Computed values

Within DSH+SOC, Zr3Pt2NiGe3 (P3m1) (+1% biaxial strain in the (11-20) plane) is found to have a calculated smallest direct gap of 1.453 eV.

Tl3SbBr6 (Fm-3m) was studied in PET-OMat-S (machine-learned potential) (remark: without LO-TO splitting), where its top zone-centre optical mode equals 162 cm^-1.

CaNi4O8 (R-3m) was studied in MS0 (remark: doubtful: it includes the strain energy of another functional's geometry), where its ΔE_f equals -1.49 eV/atom.

CsVSb (P4/nmm) was studied in DFT (LDA) (remark: doubtful: it includes the strain energy of another functional's geometry), where its ΔE_f equals -0.08 eV/atom.